{"compound": "InGaAsSb", "space_group": "Pmm2", "system": "(100) surface, 10.9 Å film", "method": "DFT-PBE", "E_surf [J/m²]": 0.3}
{"compound": "zirconium titanium chromium nitride ZrTi2Cr2N5", "space_group": "R3m", "system": "C on the N site (next to 3 Ti and 3 Zr), 20% C substitution", "method": "DFT-PBEsol", "electronic density of states near the Fermi level (within about 0.4 eV) [states/eV per atom]": 0.441, "spin polarization near EF [%]": 24.11, "total magnetic moment per cell [Bohr magnetons]": 4.663, "maximum local spin moment [Bohr magnetons]": 2.064}
{"compound": "Ge1 O4 Si1", "space_group": "I41md", "system": "neutral Si-on-Ge antisite, 48-atom host supercell, chemical potentials taken from the elemental phases", "method": "PBE+D3(BJ)", "E_f [eV]": -3.1}
{"compound": "Al1 As2 In2 Sb1", "space_group": "P3m1", "system": "Si on the Sb site, ε_biaxial = -1.6%, strain plane (0001) in the ordered-cell basis, doping level 1/4", "method": "DFT (r2SCAN)", "remark": "doubtful: the moment doesn't fit the electron count, so bands are partly filled on this k-mesh", "calculated gap between the highest occupied and lowest unoccupied levels [eV]": 0.000}
{"compound": "Cd6 S1 Se2 Te3", "space_group": "P3m1", "system": "neutral Se-on-Te antisite (site 3 of 3), 36-atom supercell", "method": "DFT-PBEsol", "mean outward NN displacement Δr around the defect [Å]": -0.131, "largest atomic shift in the host crystal [Å]": 0.137}
{"compound": "Al4 As5 Ga2 P1", "space_group": "P3m1", "system": "neutral Ga-on-As antisite (site 4 of 5), 36-atom host supercell, chemical potentials taken from the elemental phases", "method": "DFT (r2SCAN)", "remark": "doubtful: it includes the strain energy of another functional's geometry", "E_f [eV]": 3.5}
{"compound": "C2 Nb1 Si1", "space_group": "P3m1", "system": "(11-20)-oriented surface, thickness t = 8.0 Å", "method": "optB88-vdW", "remark": "doubtful: it includes the strain energy of another functional's geometry", "E_surf [J/m²]": 2.1}
{"compound": "intermetallic AlCu", "space_group": "R-3m", "system": "(10-10)-oriented surface, thickness t = 5.6 Å", "method": "DFT-PBEsol", "remark": "doubtful: it includes the strain energy of another functional's geometry", "E_surf [J/m²]": 1.4}